DFT results

Compound & Space group & Case & Method & Remark & Result \\
\hline
BiSn2Ga & I-42d & (110) surface, 6.8 Å film & MACE-MPA-0 (machine-learned potential) & - & surface energy 0.37 J/m² \\
RhCdF6 & R-3 & neutral F vacancy (VF), 32-atom cell & r2SCAN+D3(BJ) & - & net μ_spin per cell 3 Bohr magnetons; maximum site-projected spin moment 0.602 Bohr magnetons \\
AlCuF6 & R-3 & (11-20) surface, 7.3 Å film & DFT (r2SCAN) & - & avg. NN distance rNN 1.767 Å; slab thickness d between the centres of the outermost atoms 7.855 Å; closest atom–atom distance 1.657 Å \\
GaFeMn2 & Fm-3m & - & DFT (PBEsol) & - & bulk modulus K 180 GPa \\
Pd2ZrLaSb2 & P-3m1 & - & TM & - & density of electronic states g(E) within roughly 0.2 eV on either side of the Fermi level 0.538 states/eV per atom \\
V2CuF12 & P-1 & - & DFT-LDA & - & magnetic moment 0.07 μ_B/atom \\
mullite-type Al4Bi2O9 & - & Zn atom occupying a Bi lattice site (ZnBi), 1 in 4 & SOGGA & doubtful: it includes the strain energy of another functional's geometry & substitution energy 2.16 eV \\
CuIr8 & I4/mmm & - & DFT-LDA & - & density of electronic states g(E) within roughly 0.2 eV on either side of the Fermi level 1.137 states/eV per atom \\